{"formula": "LuPdIn", "sg": "P-62m", "case": "after r2SCAN structural relaxation", "xc": "LAK", "specific Sharvin conductance, (0001) plane [×10¹⁵ S/m²]": 0.627, "specific Sharvin conductance, (10-10) plane [×10¹⁵ S/m²]": 0.338, "specific Sharvin conductance, (11-20) plane [×10¹⁵ S/m²]": 0.347, "specific Sharvin conductance, (10-11) plane [×10¹⁵ S/m²]": 0.609}
{"formula": "initially bare Si(100), with buckled dimers (p(2×2)), after adsorbing 6.8 HF per nm²", "case": "1.18 nm² cell", "xc": "RPBE//r2SCAN+rVV10", "remark": "a rebuilt layer, which a real surface needn't reach; r2SCAN+rVV10 missed its lab check on level shifts", "surface-modification-induced change in vacuum level relative to the electrostatic potential at the slab center [eV]": 0.60}
{"formula": "gaseous HfH(NMe2)2", "case": "name: bis(dimethylamido)hydridohafnium", "xc": "ωB97M-V//ωB97X-D3(BJ)", "Hf 5d contribution to the orbital from which the electron is removed in vertical ionisation [%]": 66, "Hf 6s contribution to the orbital from which the electron is removed in vertical ionisation [%]": 28, "fraction of the vertically ionized orbital outside the occupied free-atom shells [%]": 4, "hole-orbital RMS radius (vertical ionisation) [Å]": 1.7}
{"formula": "the gas-phase dissociative electron attachment e⁻ + Mg(SH)2 → Mg(SH)⁻ + SH", "xc": "ωB97M-V//ωB97X-D3(BJ)", "remark": "not checked against measurements", "thermochemical threshold at 0 K [eV]": 2.15}
{"formula": "anatase (titanium dioxide)", "case": "H–H defect pair (H_i–H_i), charge +2, C2h symmetry, local vibrational mode: the 3rd highest of 4, shared by the defect's H and H", "xc": "PBEsol at r2SCAN's lattice", "harmonic wavenumber ν̃ [cm-1]": 891}
{"formula": "germanium", "case": "substitutional Sr", "xc": "DD-RSH-CAM", "remark": "an unsure finite-size correction; not converged with the cell's size; a charge may not be stable; this method missed its lab check on levels", "zero-phonon line energy E_ZPL for capture of an electron by the defect with charge -1 [eV]": 0.38}
{"formula": "α-cristobalite SiO2(101) with 4.9 F per nm²", "case": "surface F atom (bonded to Si; 0.5 Å below the surface's top heavy atom; one of 4 alike)", "xc": "r2SCAN on r2SCAN+rVV10 geometries", "ground-state partial charge on F from Bader analysis [e]": -0.83, "final-state Bader charge of F, including the core-hole charge [e]": 0.00}
{"formula": "gaseous Rh(CO)2(NO)", "case": "name: dicarbonyl(nitrosyl)rhodium", "xc": "binary-encounter-Bethe (BEB) theory on Hartree-Fock orbitals with an ωB97M-V threshold", "remark": "not checked against measurements; Hartree-Fock's electronic state may differ from DFT's", "electron-impact ionisation rate coefficient for Maxwellian electrons at kT = 2 eV [m³/s]": 3.6e-16, "electron-impact ionisation rate coefficient for Maxwellian electrons at kT = 3 eV [m³/s]": 2.5e-15, "electron-impact ionisation rate coefficient for Maxwellian electrons at kT = 5 eV [m³/s]": 1.5e-14, "electron-impact ionisation rate coefficient for Maxwellian electrons at kT = 10 eV [m³/s]": 7.7e-14}
{"formula": "H-saturated Si(001)-(2×1) surface", "case": "reaction GeCl2(g) + H* → GeHCl2* (insertion in a surface bond) at a surface Ge atom next to Si, 2.36 nm² supercell", "xc": "transition-state theory on HSE06-D3(BJ)//r2SCAN+rVV10 with a CCSD(T) cluster correction", "remark": "not checked against measurements", "log_10 r for barrier crossing from the gas phase (r in s⁻¹ per unoccupied site, p = 1 Torr, T = 400 °C)": -4.2, "log_10 r for barrier crossing from the gas phase (r in s⁻¹ per unoccupied site, p = 1 Torr, T = 600 °C)": -2.9, "log_10 r for barrier crossing from the gas phase (r in s⁻¹ per unoccupied site, p = 1 Torr, T = 800 °C)": -2.0, "log_10 r for barrier crossing from the gas phase (r in s⁻¹ per unoccupied site, p = 1 Torr, T = 1000 °C)": -1.4, "log10 k for the surface reaction of the adsorbed reactant (k in s⁻¹, 400 °C)": 3.1, "log10 k for the surface reaction of the adsorbed reactant (k in s⁻¹, 600 °C)": 5.2}
{"formula": "N on O's site in a stack of amorphous Al2O3 between TaN(001) electrodes with 4.8 more O per nm²", "case": "2.1 Å from the electrode's outer plane at interface 1, at a site bonded to 2 Al + 1 Ta, 8.0×10¹³ per cm²", "xc": "LAK", "remark": "one site in one model; not checked against measurements", "E^f at EF of the metal electrode, vs. N2 and O2 molecules [eV]": 3.18}
{"formula": "Si–Si bond cleavage by aqueous HF2⁻ at the (111)-like SiF-Si corner site of the H-terminated Si10 cage cluster", "case": "1 M etchant, 3 more waters treated explicitly, associative channel", "xc": "r2SCAN-D4/SMD//B3LYP-D4", "remark": "this method missed its lab check; no saddle was found, so a constrained structure stands in for it", "free energy of the second transition state (Si–Si bond breaking) with respect to the isolated reactants at 25 °C [kJ/mol]": 80.7}
{"formula": "Ge–H oxidation in Ge(GeH3)2(SiH3)–H (SiGe cluster model) by H2O2(aq)", "case": "one-step oxidation, [etchant] = 1 M, 3 extra explicit H2O", "xc": "PBE0-D3(BJ)/SMD//B3LYP-D4", "remark": "this method missed its lab check; the change with temperature is unreliable; B3LYP-D4 and ωB97M-V disagree, so the saddle may be misplaced; ωB97M-V's barriers for Ge and SiGe are far above those from measured etch rates", "per-bond log10 TST rate (rate in s⁻¹) for 1 M etchant at T = 80 °C": -6.4}
{"formula": "clean NiSi(010) slab (Miller indices referred to the Pnma cell with b shortest)", "case": "F atom (bonded to Si of the surface; one of 3 alike) of reacted ClF3 (split into Cl (on Si) and 3 × F (on Si)), coverage = 0.89/nm2", "xc": "r2SCAN ΔSCF on r2SCAN+rVV10 geometries", "remark": "not checked against measurements; the thin slab distorts; the surface is metastable, as it has a lower form; other products may be lower", "F 1s binding energy shift relative to the average over inequivalent F atoms bonded to Cl in gas-phase ClF3, with the adsorbate-free surface's work function added [eV]": -3.61, "initial-state part of the F 1s shift (relative to F bonded to Cl in gaseous ClF3, the mean over its unlike such atoms, after adding the adsorbate-free surface's work function) [eV]": -1.57, "final-state (screening) part of the F 1s shift (relative to F bonded to Cl in gaseous ClF3, the mean over its unlike such atoms, after adding the adsorbate-free surface's work function) [eV]": -2.04}
{"formula": "isolated Cu adatom on a pseudomorphic Pd monolayer on W(110)", "xc": "transition-state theory on PBEsol with r2SCAN+rVV10's prefactor", "remark": "not checked against measurements; the added element's arrangement is assumed", "rate constant k_hop(25 °C) per path, easiest direction [s⁻¹]": 1.6e+07, "rate constant k_hop(100 °C) per path, easiest direction [s⁻¹]": 1.6e+08, "rate constant k_hop(250 °C) per path, easiest direction [s⁻¹]": 2.3e+09, "rate constant k_hop(400 °C) per path, easiest direction [s⁻¹]": 1e+10}
{"formula": "CH3C(O)CHCCH* → CH2C(O)CHCCH* + H* on Al/Ir-terminated IrAl(110)", "xc": "RPBE//rev-vdW-DF2", "transition-state energy relative to the adsorbed reactant [eV]": 1.04}
{"formula": "Sn cluster with 2 atoms on Mo(110)", "case": "most stable isomer lying flat on the surface", "xc": "r2SCAN+rVV10", "shortest Sn-Sn distance in the cluster [Å]": 2.95, "min. distance to a surface molybdenum atom [Å]": 2.75, "sum of the Bader charges of the cluster atoms [e]": -0.23, "Σm_Hirshfeld over the cluster atoms (spin only) [μ_B]": 0.0, "adhesion energy of the cluster to the support, without cluster relaxation energy (positive = attractive) [eV]": 7.07}
{"formula": "one Cu atom adsorbed on two Pt monolayers grown pseudomorphically on Ru(0001)", "xc": "RPBE", "remark": "the same calculation in r2SCAN+rVV10 missed its lab check on metal adatoms; the added element's arrangement is assumed", "E_ads (vs. isolated atom, negative = bound) [eV]": -2.679}
{"formula": "defective SrTiO3 in the perovskite structure with 1 O vacancy and 1 Ti-site Sr per 8 f.u.", "case": "lowest in energy of the arrangements tried, cell shape and volume relaxed", "xc": "GGA-PBEsol", "remark": "not checked against measurements", "energy relative to 0.875 perovskite SrTiO3 + 0.25 rock-salt SrO [meV per formula unit]": 329.9}
{"formula": "self-trapped holes (a peroxide at charge +2) in amorphous Ga-Zn oxide (Ga:Zn = 5:1)", "case": "on atoms within a few Å of an O site at the top of the valence band, originally bonded to Ga at 1.75 Å, Ga at 1.79 Å", "xc": "HSE06 (relaxed in HSE06)", "remark": "a learned potential made the glass; not checked against measurements, and a related check on crystals missed; one site in one model", "(+2/0) level's depth below the conduction band minimum [eV]": 2.47, "(+2/+1) level's depth below the conduction band minimum [eV]": 2.30, "(+1/0) level's depth below the conduction band minimum [eV]": 2.64, "(+2/0) level relative to the valence band maximum [eV]": 0.88, "(+2/+1) level relative to the valence band maximum [eV]": 1.05, "(+1/0) level relative to the valence band maximum [eV]": 0.71}
{"formula": "loss of F⁻ from CoHF2 on gas-phase electron attachment to leave neutral CoHF", "xc": "CCSD(T)//ωB97X-D3(BJ)", "remark": "not checked against measurements; spin-contaminated", "thermochemical threshold at 0 K [eV]": 0.44}
{"formula": "native oxide of Co metal (wurtzite CoO(0001) model, 5.7 bridging OH groups per nm²)", "case": "HfCl4 adsorbed on a full inhibitor layer of acetic acid (bound by AcOH + OH* → C2H3O2* + H2O; 5.7 per nm²), 1.40 nm² supercell", "xc": "transition-state theory on HSE06-D3(BJ)//r2SCAN+rVV10", "remark": "not checked against measurements; with estimated vibrations", "log10[k_des,mol (s⁻¹)] at 150 °C": 11.9}
{"formula": "isolated Mn atom on a single MoS2 layer", "case": "unreacted adsorbed state", "xc": "HSE06+D3(BJ)//r2SCAN+rVV10", "remark": "the same calculation in r2SCAN+rVV10 missed its lab check", "Eb = E_slab + E_atom − E_slab+atom [eV]": 0.93}
{"formula": "intermediate of the gas-phase ligand exchange Ir(acac)(CO)2 + Al(CH3)2Cl → IrCl(CO)2 + Al(acac)(CH3)2", "case": "singlet, with both the old and the new bonds; acac: acetylacetonate", "xc": "ωB97X-D3(BJ)", "distance between the Al and O atoms that become bonded in the reaction [Å]": 1.83, "Mayer bond order of the Al–O bond formed in the reaction": 0.74}
{"formula": "aluminum nitride", "case": "B–Si defect pair (B_Al–Si_Al), lowest-energy configuration for each charge state", "xc": "HSE06 hybrid DFT", "remark": "not checked against measurements", "(+1/0) charge transition level above the VBM at -1.5% hydrostatic volume change [eV]": 5.031, "(+1/0) charge transition level above the VBM at +1.5% hydrostatic volume change [eV]": 4.914, "defect level E(+1/0) − Ev, (001) biaxial strain of +2% [eV]": 4.712, "CTL (+1/0) from the valence band edge at -1% strain, [100] uniaxial loading, most favourable orientation [eV]": 4.997, "CTL (+1/0) from the valence band edge at +1% strain, [100] uniaxial loading, most favourable orientation [eV]": 4.901}